DFT results

compound	symmetry	system	method	remark	result	experimental value
MoIrSi	No. 62	substitutional Al on the Si site, 1 in 8	HSE06 hybrid DFT	-	substitutional energy 0.8 eV	-
NaAlH4	I41/a	(101) surface, 9.0 Å film	r2SCAN+D3(BJ)-ATM	-	EA 0.7 eV	-
Nb<sub>5</sub>Se<sub>4</sub>	No. 87	substitutional Ca on the Nb site (12-fold site), 1 in 15	MACE-MPA-0 (machine-learned potential)	-	substitutional energy 1.5 eV	-
PdAu2In	I-4m2	(100) surface, 10.3 Å film	optB86b-vdW	doubtful: it includes the strain energy of another functional's geometry	surface energy per unit area 1.2 J m-2	-
Ti<sub>2</sub>Ir<sub>2</sub>Co<sub>2</sub>ZnGa	No. 115	substitutional Mg on the Ti site (site 2 of 2), 1 in 8	N12	-	N(E) within ~0.4 eV of E<sub>F</sub> 0.496 states/eV per atom; spin polarization P close to the Fermi level 18.46 %; total spin moment per cell 1.817 μB; largest on-site spin moment 0.275 μB	-
Hf2Nb2TiC5	R3m	Ta substituting for Ti, 1 in 4	r2SCAN+rVV10	-	N(E) within ~0.4 eV of E<sub>F</sub> 0.271 states/eV per atom	-
(10-10)-oriented FeCo<sub>5</sub> surface	No. 189	3.7 Å film	EAM (force field)	-	surface energy per unit area 2.2 J m-2	-
scheelite-type hafnium germanate	-	substitutional Re on the Hf site, 1 in 10	r2SCAN+rVV10	-	total spin moment per cell 1 μB; largest on-site spin moment 0.625 μB	-
Mo<sub>5</sub>Al<sub>3</sub>	No. 140	-	EAM (force field)	without LO-TO splitting	ω<sub>max</sub>(Γ) 398 cm⁻¹	-
U<sub>2</sub>Ni<sub>3</sub>Al	No. 194	-	r2SCAN meta-GGA	-	magnetic moment per atom 0.6 Bohr magnetons per atom	-
CaRhIn<sub>4</sub>	No. 51	substitutional Zn on the In site (next to 2 Ca, 8 In and 2 Rh), 1 in 16	PBEsol+DMFT	-	largest lasting magnetic moment of any d shell in the paramagnetic regime 0.026 μB; max. instantaneous d moment 1.116 μB	-
(10-10)-oriented TiMnGaC surface	No. 186	10.2 Å film	DFT (PBEsol)	-	surface energy per unit area 2.7 J m-2	-
lanthanum ytterbium oxide	No. 62	neutral Li in an interstitial position, 40-atom cell	DFT (PBEsol)	-	maximum host-atom displacement 0.308 Å	-
(100)-oriented VMn<sub>2</sub>Al<sub>5</sub> surface	No. 139	5.7 Å film	r2SCAN meta-GGA	doubtful	WF 4.5 eV	-
La<sub>2</sub>IrGe<sub>3</sub>	No. 191	substitutional K on the La site (next to 12 Ge), 1 in 8	HSE06 hybrid DFT	-	N(E) within ~0.4 eV of E<sub>F</sub> 0.338 states/eV per atom	-
ZnAl	P4/nmm	neutral Al-on-Zn antisite, 32-atom cell, Al-rich	WC	doubtful: it includes the strain energy of another functional's geometry	energy of formation 0.0 eV	-
NbWPd<sub>2</sub>Si<sub>2</sub>	No. 11	-	HSE06 hybrid DFT	-	N(E) within ~0.4 eV of E<sub>F</sub> 0.330 states/eV per atom	-
K<sub>4</sub>AuCuAsP	No. 8	-	DFT (PBEsol)	-	hole effective mass (harmonic mean over directions) 1.687 m_0; isotropic shear modulus μ (Hill approximation) 11.96 GPa; Young's modulus (Voigt–Reuss–Hill average) 30.87 GPa; highest zone-center phonon frequency of the computed cell 332.4 cm⁻¹; energy of mixing ΔE<sub>mix</sub> (reference states: K<sub>4</sub>AuCuAs<sub>2</sub> and K<sub>4</sub>AuCuP<sub>2</sub>, both in space group C2/m) 0.385 meV/atom; VRH Poisson's ratio 0.291	-
GaAl<sub>7</sub>As<sub>4</sub>Sb<sub>4</sub>	No. 146	neutral Al self-interstitial, 32-atom cell	r2SCAN meta-GGA	-	maximum host-atom displacement 0.845 Å	-
Pt<sub>5</sub>GaAs	No. 123	neutral antisite Pt on the As sublattice, 28-atom cell, from the pure elements	r2SCAN meta-GGA	-	energy of formation 2.0 eV	-
SnGe<sub>3</sub>Si<sub>10</sub>	No. 160	substitutional P on the Si site (site 7 of 10), 1 in 30	r2SCAN+SOC	doubtful: it includes the strain energy of another functional's geometry	substitutional energy 0.4 eV	-
ScCoC2	P4/nmm	(100) surface, 5.0 Å film	DFT-LDA	-	WF 3.9 eV	-
(001)-oriented vanadium(II) oxide surface	No. 129	8.9 Å film	mBEEF	doubtful	WF 3.3 eV	-
(110)-oriented anatase-type zirconium oxide surface	-	5.7 Å film	r2SCAN meta-GGA	-	EA 2.5 eV	ZrO2 (phase not stated): electron affinity 2.5 eV
(11-20)-oriented Na<sub>2</sub>ScO<sub>6</sub>I surface	No. 148	11.0 Å film	r2SCAN+D3(BJ)	-	EA 5.1 eV	-
Ag<sub>4</sub>SnSe<sub>5</sub>	No. 87	-	DFT-LDA	-	N(E) within ~0.2 eV of E<sub>F</sub> 0.391 states/eV per atom	-
LaPt<sub>4</sub>Ag	No. 216	substitutional Au on the Ag site, 1 in 4	r2SCAN+D3(BJ)-ATM+SOC	-	substitutional energy 0.0 eV	-
ScTi2Ru3	P4/mmm	neutral Ti-on-Ru antisite (next to 6 Ru, 4 Sc and 4 Ti), 54-atom cell, from the pure elements	MACE-MPA-0 (machine-learned potential)	-	energy of formation 1.9 eV	-
(11-20)-oriented Hf<sub>2</sub>CSe surface	No. 160	8.4 Å film	HSE06 hybrid DFT	doubtful: it includes the strain energy of another functional's geometry	surface energy per unit area 2.2 J m-2	-
Ca<sub>3</sub>Ni<sub>7</sub>B<sub>2</sub>	No. 12	substitutional Fe on the Ni site (12-fold site), 1 in 21	DFT (PBEsol)	-	N(E) within ~0.4 eV of E<sub>F</sub> 0.489 states/eV per atom; spin polarization P close to the Fermi level -13.58 %; total spin moment per cell 1.61 μB; largest on-site spin moment 1.508 μB	-
Mo3SnS4Se4	P3m1	As substituting for S (site 2 of 4), 1 in 12	SG4	-	N(E) within ~0.4 eV of E<sub>F</sub> 0.224 states/eV per atom	-
Ta<sub>2</sub>Nb<sub>5</sub>Rh	No. 139	neutral Ta monovacancy, 32-atom cell, from the pure elements	r2SCAN meta-GGA	-	energy of formation 3.4 eV	-